First-principles data

With transition-state theory on RPBE//r2SCAN+rVV10, we obtain for the etch step XeF2(g) → F (on 1 C) + XeF (on 1 C) (XeF2 breaking its Xe-F bond) on bare diamond(100)-(2×1) with unbuckled dimers (1.01 nm² cell) (remark: not checked against measurements; its electronic state is in doubt; r2SCAN+rVV10's magnetism here may be an artefact) a log₁₀ of the barrier-crossing rate (s⁻¹ per free site) from the gas phase at 25 °C and 1 Torr of -0.7, a log₁₀ of the barrier-crossing rate (s⁻¹ per free site) from the gas phase at 250 °C and 1 Torr of 0.8 and a log₁₀ of the barrier-crossing rate (s⁻¹ per free site) from the gas phase at 600 °C and 1 Torr of 1.8.

Calculations on near-interface In_Si in an a-SiO₂/a-InGaZnO₄ stack (1.4 Å into the amorphous SiO2 from interface 1, at a site bonded to 4 O) with HSE06 hybrid DFT (remark: one site in one model) yield a net spin magnetic moment in charge state -1 of 0.00 μB, a nearest-neighbor distance of the In atom, to O, charge state -1 of 1.946 angstrom and a partial charge of the indium atom from intrinsic atomic orbitals, charge state -1 of 1.24 e.

With PBEsol ΔSCF on r2SCAN+rVV10 geometries, we obtain for a surface In atom (bonded to 3 P, and to Cl of the adsorbate; 0.3 Å below the adsorbate-free surface's top heavy atom) beside the adsorbed product of the step TiCl4 → TiCl3* + Cl* on pristine InP(110) (coverage 0.68 per nm²) (remark: its lab check passed, but had no case like this; the product may have lower forms) a ΔBE(In 3d5/2) vs. the substrate peak of 0.06 eV.

With transition-state theory with Eckart tunneling on ωB97M-V//ωB97X-D3(BJ), we obtain for the gas-phase reaction Mo(MeCp)(CO)(NO) + Si(OH)(OSiH3)3 → MoH(OSi(OSiH3)3)(MeCp)(CO)(NO) (second reactant: a molecular model of a lone silanol; surface modeled: silica) (remark: not checked against measurements; overstated, as the saddle lies below the reactants) a log10 of the per-collision reaction probability at 100 °C in the high-pressure limit of -4.4, a log10 of the per-collision reaction probability at 200 °C in the high-pressure limit of -5.3, a log10 of the per-collision reaction probability at 300 °C in the high-pressure limit of -5.8 and a log10 of the per-collision reaction probability at 400 °C in the high-pressure limit of -6.2.

Calculations on Mn substituting for Sc at the Σ3 (112)[1-10] symmetric tilt grain boundary in L12 Al3Sc (0.61 solute atoms per nm²) with r2SCAN meta-GGA (remark: not checked against measurements) yield an E_seg at the most stable site vs. the same site type in bulk Al₃Sc (negative if bound) of -0.83 eV.

Calculations on HBr adsorbed on Al-terminated Al3Ti(110) precovered with 8.6 Br per nm² (1.4 nm² cell) with r2SCAN+rVV10//rev-vdW-DF2 (remark: the same calculation in rev-vdW-DF2 missed its lab check on clean surfaces; the surface itself rearranges; the layer rearranges into a lower form than its reference; the layer has a lower arrangement that the search missed; may include a further rebuilding of the surface) yield an adsorbate binding energy (negative = attractive) of -0.26 eV and a ΔE_ads relative to the clean surface (positive = weaker adsorption) of 0.00 eV.

With HSE06 ΔSCF on r2SCAN geometries, we obtain for a defect pair of tellurium incorporated on the arsenic sublattice and a vacancy on the arsenic sublattice in cubic AlAs (charge 0, atom: Te with 4 Al at 2.67 to 3.10 Å, part of the defect) (remark: such values missed their lab check, which had only other elements; one k-point can split like atoms by about 0.3 eV) a ΔE_B(Te 3d) relative to Te_As (q = +1) of -0.56 eV.

With rev-vdW-DF2, we obtain for CoCp(CO)2 adsorbed on Si-terminated CoSi2(111) precovered with 8.1 H per nm² (1.49 nm² cell) (remark: the layer has a lower arrangement that the search missed) a shortest Co–Si bond length between adsorbate and surface of 2.36 angstrom, a nearest-neighbor distance from adsorbate Co to surface Co of 2.67 angstrom, a shortest C–Si bond length between adsorbate and surface of 1.95 angstrom, a longest carbon-carbon bond length in the adsorbate of 1.50 angstrom, a maximum Co–C bond distance in the adsorbate of 2.20 angstrom and a maximum C–O bond distance in the adsorbate of 1.17 angstrom.

With r2SCAN meta-GGA, we obtain for a Zn atom (bonded to 4 O at 1.85 to 2.03 Å) in amorphous oxide of Ga and Zn in the atomic ratio 1:1 (defect-free, quenched sample 3) (remark: such values missed their lab check; a learned potential made the glass) a zinc-67 quadrupolar coupling C_Q of -25.1 MHz and a quadrupolar asymmetry of 0.76.

With r2SCAN+rVV10, we obtain for one triplet O2 molecule in BSG (Si₃₀B₈O₇₂, B:Si = 4:15) (at one cell's lowest site, centred 3.15 Å from the nearest atom of the undisturbed glass, closest contact O to O 3.07 Å, at rest) (remark: the glass is a bond-switching model; the search can miss sites where the gas takes an electron or reacts) a highest harmonic eigenfrequency of the guest with the glass immobilised of 1640 cm-1, a 2nd largest harmonic wavenumber of the guest species with the host immobilized of 90 cm-1, a 3rd highest harmonic vibrational wavenumber of the guest in the rigid glass of 90 cm-1, a 4th highest harmonic vibrational wavenumber of the guest in the rigid glass of 70 cm-1, a 5th highest harmonic vibrational wavenumber of the guest in the rigid glass of 70 cm-1 and a 6th highest harmonic vibrational wavenumber of the guest in the rigid glass of 30 cm-1.

With rev-vdW-DF2, we obtain for AlCl2 adsorbed on Al/Ru-terminated RuAl(110) a net atoms-in-molecules (AIM) charge of the adsorbate of 0.41 e, a work function shift on adsorption at 1 adsorbate per 1.01 nm² of 0.54 eV and a highest harmonic wavenumber of the adsorbate of 510 cm-1.

With HSE06 on r2SCAN geometries, we obtain for an H atom (neighbours Zn at 1.61 Å (which has 3 O), Zn at 2.12 Å (5 O), In at 2.26 Å (5 O); nearest O at 2.52 and 2.61 Å) at an O vacancy with one H 2.1 Å away (charge -1; as H on metal; the missing O was bonded to 2 Ga and 1 Zn; the metals nearest to the vacant site are Ga at 1.6 Å, Zn at 1.9 Å, Ga at 1.9 Å, Ga at 2.7 Å and Zn at 3.4 Å) in amorphous In-Ga-Zn-O (In:Ga:Zn = 2:1:1) (remark: such values missed their lab check, which had only other elements; a learned potential made the glass; it may ionize in a larger cell; metals trap two of the electrons, and in HSE06 such forms are almost never as stable as charge +1) a C_Q (e²qQ/h) of ²H of 0.047 MHz and a quadrupolar asymmetry of 0.43.